Simulation summary

AgMgSr6 in #139 by r2SCAN => density of states within about 0.2 eV of the Fermi level 1.047 states/eV per atom
Ti6O in Cmmm, (100) surface, 8.8 Å film by PBEsol => density of states within about 0.2 eV of the Fermi level 1.306 states/eV per atom
GaSc4GeC2 in #187, (11-20)-oriented surface, slab thickness = 6.5 Å by PBEsol (remark: doubtful) => density of states within about 0.2 eV of the Fermi level 0.500 states/eV per atom
ZnIr3 in #187 by HSE06 => density of states within about 0.2 eV of the Fermi level 0.663 states/eV per atom, mean Fermi velocity 5.278 10⁵ m/s
IrPtSn4 in P4/mmm, (101) surface, 3.7 Å film by PBEsol (remark: doubtful) => density of states within about 0.2 eV of the Fermi level 0.670 states/eV per atom
InPtSr in #189 by SOGGA => density of states within about 0.2 eV of the Fermi level 0.556 states/eV per atom
Ti3Te4, (110) slab, ~7 Å thick, outermost Te replaced by S by r2SCAN => density of states within about 0.2 eV of the Fermi level 0.501 states/eV per atom, spin polarisation near the Fermi level 33.25 %, largest spin moment on one atom 0.833 μB
Pt2Te in P63/mmc, (10-11) surface, 12.6 Å film by HSE06 => density of states within about 0.2 eV of the Fermi level 0.342 states/eV per atom
PtScMg in #62, (001)-oriented surface, slab thickness = 4.1 Å by r²SCAN+SOC (remark: doubtful) => density of states within about 0.2 eV of the Fermi level 0.554 states/eV per atom
BiTeS2O in #129 by r²SCAN-L => density of states within about 0.2 eV of the Fermi level 0.170 states/eV per atom
AlCo2Ir, (110) slab, ~7 Å thick, outermost Al replaced by Cu by HSE06 => density of states within about 0.2 eV of the Fermi level 0.235 states/eV per atom, spin polarisation near the Fermi level 4.52 %, largest spin moment on one atom 2.127 μB
LaPd4In2 in I4/mmm, (101) surface, 13.1 Å film by PBEsol => density of states within about 0.2 eV of the Fermi level 0.494 states/eV per atom
CoTi4Ge3 in #140, (101)-oriented surface, slab thickness = 4.4 Å by HISS => density of states within about 0.2 eV of the Fermi level 0.291 states/eV per atom
CuNbSe2 in #186, (11-20)-oriented surface, slab thickness = 3.5 Å by r2SCAN => density of states within about 0.2 eV of the Fermi level 0.854 states/eV per atom
YSc3Ni4 in R-3m by PBEsol => density of states within about 0.2 eV of the Fermi level 0.665 states/eV per atom, shear modulus (Hill average) 36.84 GPa, Young's modulus (Hill average) 98.32 GPa, elastic constant C11 171.6 GPa, elastic constant C12 78.00 GPa, elastic constant C13 87.22 GPa
diiron silicide (Fe2Si) in #164, (11-20)-oriented surface, slab thickness = 3.9 Å by PBEsol+SOC => density of states within about 0.2 eV of the Fermi level 0.883 states/eV per atom, largest spin moment on one atom 2.013 μB, largest orbital moment on one atom, in size 0.043 μB